1. alpha-quartz SiO2 (space group P3221), vacancy of O, charge -1, spin 1/2, about C1 symmetry, nucleus: O with 2 Si at 1.60 to 1.70 Å, 3.8 Å from the atom with the most spin: HSE06 (remark: a lower, rearranged state exists) net p-electron spin within the atom's projector augmented-wave sphere 0.052 electrons
2. alpha-aluminum oxide (space group R-3c), oxygen divacancy, charge -1, spin 1/2, about Ci symmetry, nucleus: O with 4 Al at 1.85 to 2.01 Å, 3.2 Å from the atom with the most spin, mean of 2 alike: HSE06 net p-electron spin within the atom's projector augmented-wave sphere 0.014 electrons
3. monoclinic hafnia, Si replacing Hf neighboring a H interstitial, charge 0, spin 1/2, about C1 symmetry, nucleus: O with 3 Hf at 2.10 to 2.18 Å, 2.55 Å from the atom with the most spin: HSE06 (remark: this charge is never the stable one) net p-electron spin within the atom's projector augmented-wave sphere 0.023 electrons
4. β-silicon nitride, Zn replacing Si, charge 0, spin 1, about Cs symmetry, nucleus: N with 2 Si at 1.74 to 1.75 Å and 1 Zn at 1.95 Å, with the most spin: HSE06 net p-electron spin within the atom's projector augmented-wave sphere 0.492 electrons